Simulation summary

compound & symmetry & case & theory & remark & DOS near E_F (about ±0.4 eV) [states/eV per atom] \\
\hline
Cu7 Pd1 & Fm-3m, no. 225 & nickel substituting for palladium (Ni(Pd)), substituted fraction x = 1/4 & r2SCAN & - & 0.282 \\
Cd1 Cu6 Mg3 Si2 & P3m1, no. 156 & - & PBEsol & doubtful & 0.221 \\